Simulation summary

monoclinic Ca(H2PO2)2 (C2/c) by r²SCAN+rVV10 => volume per atom 12.2 Å³ per atom
K3Th2NpN6 (C2/m) by r²SCAN => volume per atom 18.3 Å³ per atom
orthorhombic Ba4GaIr2O10 (Cmc21) by r²SCAN => volume per atom 14.8 Å³ per atom
Zr2InN (R-3m) by r²SCAN => volume per atom 17.5 Å³ per atom
tetragonal Ta5Ga2Si (I4/mcm) by r²SCAN => volume per atom 16.3 Å³ per atom
Ni4InSb (Cmcm) by r²SCAN => volume per atom 14.0 Å³ per atom
Ca3Zr2NbN6 (C2/m) by r²SCAN => volume per atom 12.8 Å³ per atom
tetragonal ordered AgIn0.5Ga0.5Se2 (I-4) by r²SCAN+rVV10 => volume per atom 26.0 Å³ per atom
Tl2AgF6 (P42/mnm) by r²SCAN => volume per atom 17.0 Å³ per atom
tetragonal Sr4IrAu (P4/mmm) by r²SCAN => volume per atom 33.9 Å³ per atom
trigonal Au3Bi5Sb (P31m) by r²SCAN+rVV10 => volume per atom 27.4 Å³ per atom
DyTmAg2Se4 (Cmm2) by r²SCAN => volume per atom 24.1 Å³ per atom
tetragonal InSbTe2 (P4/mmm) by r²SCAN+rVV10 => volume per atom 30.4 Å³ per atom
rhombohedral ScWC2 (R-3m) by r²SCAN => volume per atom 11.1 Å³ per atom
triclinic RbCuSbCl6 (P1) by r²SCAN+U+rVV10 => volume per atom 26.5 Å³ per atom
monoclinic NiInGa4 (P21/m) by r²SCAN => volume per atom 17.0 Å³ per atom
orthorhombic YScPtGa (Amm2) by r²SCAN => volume per atom 20.9 Å³ per atom
trigonal RaCa2MgSi2O8 (P-3) by r²SCAN => volume per atom 12.6 Å³ per atom
Cs2ReI5Br (I4mm) by r²SCAN+rVV10 => volume per atom 40.1 Å³ per atom
hexagonal Ti2WB6 (P6/mmm) by r²SCAN => volume per atom 8.5 Å³ per atom
Pd3Sn2Se2 (R-3m) by r²SCAN => volume per atom 20.4 Å³ per atom
Ca3Zn2Al7 (R-3m) by r²SCAN => volume per atom 19.8 Å³ per atom
orthorhombic TaIrB (Pmma) by r²SCAN => volume per atom 12.4 Å³ per atom
monoclinic SmBi3S6 (P21/m) by r²SCAN+rVV10 => volume per atom 25.4 Å³ per atom
ZrCr3 (R-3m) by r²SCAN => volume per atom 16.3 Å³ per atom
tetragonal SrPt2Bi4 (P42/mnm) by r²SCAN+rVV10 => volume per atom 26.8 Å³ per atom
monoclinic ScHf3Ni4 (Pm) by r²SCAN => volume per atom 16.1 Å³ per atom
hexagonal SrCo2Ga9 (P6/mmm) by r²SCAN => volume per atom 17.1 Å³ per atom
orthorhombic Sc3AlO (Cmcm) by r²SCAN => volume per atom 17.1 Å³ per atom
SrRhGe (P213) by r²SCAN => volume per atom 23.8 Å³ per atom
tetragonal Ba4Sr3Mg (P4/mmm) by r²SCAN => volume per atom 57.4 Å³ per atom
Ni3Cu (C2/m) by r²SCAN => volume per atom 10.7 Å³ per atom